DFT results

With r2SCAN+rVV10, we obtain for one triplet O2 molecule in amorphous SiO2 (at one cell's bottleneck, in a ring of 9 Si and 9 O atoms, centred 2.25 Å from the nearest atom of the undisturbed glass, closest contact O to O 2.56 Å, at the transition state) (remark: a learned potential made the glass; the search can miss sites where the gas takes an electron or reacts) a harmonic wavenumber of the guest with the glass held still (highest mode) of 1630 cm-1, a harmonic wavenumber of the guest with the glass held still (2nd highest mode) of 280 cm-1, a harmonic wavenumber of the guest with the glass held still (3rd highest mode) of 270 cm-1, a harmonic wavenumber of the guest with the glass held still (4th highest mode) of 150 cm-1 and a harmonic wavenumber of the guest with the glass held still (5th highest mode) of 130 cm-1.
Calculations on one NH3 molecule in hydrogenated amorphous silicon carbonitride (SiCN:H) with 21% H (modelled as Si46N32C26H28) (at one cell's bottleneck, in a ring of 7 Si, 5 C and 2 N atoms, centred 1.05 Å from the nearest atom of the undisturbed glass, closest contact H to H 1.61 Å, at the transition state) with r2SCAN+rVV10 (remark: the glass is a bond-switching model; for the intact gas, which may also react with the glass; one of the path's saddles is unconfirmed, so the barrier may be too low; a lower path may be missing) yield a harmonic wavenumber of the guest with the glass held still (highest mode) of 3670 cm-1, a harmonic wavenumber of the guest with the glass held still (2nd highest mode) of 3510 cm-1, a harmonic wavenumber of the guest with the glass held still (3rd highest mode) of 3400 cm-1, a harmonic wavenumber of the guest with the glass held still (4th highest mode) of 1720 cm-1, a harmonic wavenumber of the guest with the glass held still (5th highest mode) of 1620 cm-1 and a harmonic wavenumber of the guest with the glass held still (6th highest mode) of 1220 cm-1.
Calculations on one HCl molecule in H₁₂Si₁₀₈ model of a-Si:H with 10% H (at one cell's lowest site, centred 2.52 Å from the nearest atom of the undisturbed glass, closest contact Cl to H 2.56 Å, at rest) with r2SCAN+rVV10 (remark: a learned potential made the glass; for the intact gas, which may also react with the glass) yield a harmonic wavenumber of the guest with the glass held still (highest mode) of 2690 cm-1, a harmonic wavenumber of the guest with the glass held still (2nd highest mode) of 230 cm-1, a harmonic wavenumber of the guest with the glass held still (3rd highest mode) of 180 cm-1, a harmonic wavenumber of the guest with the glass held still (4th highest mode) of 110 cm-1, a harmonic wavenumber of the guest with the glass held still (5th highest mode) of 80 cm-1 and a harmonic wavenumber of the guest with the glass held still (6th highest mode) of 60 cm-1.
With r2SCAN+rVV10, we obtain for one H2 molecule in organosilicate glass (SiCOH) with two methyl groups to three Si (modelled as Si27C18O45H54) (at one cell's lowest site, centred 2.75 Å from the nearest atom of the undisturbed glass, closest contact H to H 2.59 Å, at rest) (remark: the glass is a bond-switching model) a harmonic wavenumber of the guest with the glass held still (highest mode) of 4370 cm-1, a harmonic wavenumber of the guest with the glass held still (2nd highest mode) of 220 cm-1, a harmonic wavenumber of the guest with the glass held still (3rd highest mode) of 190 cm-1, a harmonic wavenumber of the guest with the glass held still (4th highest mode) of 160 cm-1 and a harmonic wavenumber of the guest with the glass held still (5th highest mode) of 140 cm-1.